We ran DFT (r2SCAN) on the point defect Al_As in Ba4AsSe2 (Cmcm, no. 63) (16.7% Al-doped) and found that its density of states within about 0.4 eV of the Fermi level is 0.545 states/eV per atom.
We ran DFT (r2SCAN) on the neutral point defect N_i in Sc8CN3S3 (R-3m, no. 166) (30 atoms/cell) and found that its density of states within about 0.4 eV of the Fermi level is 0.283 states/eV per atom.
When ZrTaCo4 (F-43m, no. 216) is calculated with AM05, the density of states within about 0.4 eV of the Fermi level is 1.437 states/eV per atom, the spin polarisation near the Fermi level is -17.97 % and the largest spin moment on one atom is 0.479 μB.
When HfSc5Rh4In6 (Amm2, no. 38) is calculated with DFT-PBEsol, the density of states within about 0.4 eV of the Fermi level is 0.597 states/eV per atom.
We ran GAM on the point defect Ga_Ge in CaNiAgGe (P4/nmm, no. 129) (substituted fraction x = 1/8) and found that its density of states within about 0.4 eV of the Fermi level is 0.607 states/eV per atom.
When a neutral Ag vacancy in Ag2RhCl6 (R-3) (36-atom cell) is calculated with r2SCAN+D3(BJ), the density of states within about 0.4 eV of the Fermi level is 0.720 states/eV per atom.
When the neutral point defect Co_Al in CoAl2TeO8 (Cmmm, no. 65) (24 atoms/cell) is calculated with DFT-PBEsol, the density of states within about 0.4 eV of the Fermi level is 0.274 states/eV per atom, the spin polarisation near the Fermi level is -35.88 %, the net spin moment of the cell is 2.001 μB and the largest spin moment on one atom is 0.529 μB.
We ran hybrid DFT (HSE06) on Ni4Cu3Zn (I4/mmm, no. 139) and found that its density of states within about 0.4 eV of the Fermi level is 0.497 states/eV per atom.
When the point defect Ag_Pd in SrPd4In6 (I-42m, no. 121) (substituted fraction x = 1/12) is calculated with optB88-vdW, the density of states within about 0.4 eV of the Fermi level is 0.434 states/eV per atom.
When ThCo2P2 (P4/nmm, no. 129) is calculated with r2SCAN+rVV10, the density of states within about 0.4 eV of the Fermi level is 0.347 states/eV per atom, the spin polarisation near the Fermi level is 6.04 % and the largest spin moment on one atom is 0.924 μB.
When a neutral Ca-on-Ga antisite (site 2 of 3) in Ca2Cu3ZnGa4 (P-4m2) (30-atom cell) is calculated with DFT (r2SCAN), the density of states within about 0.4 eV of the Fermi level is 0.396 states/eV per atom.
When the neutral point defect V_P in BaScP2O8 (P-3m1, no. 164) (36 atoms/cell) is calculated with DFT (LDA), the density of states within about 0.4 eV of the Fermi level is 0.511 states/eV per atom.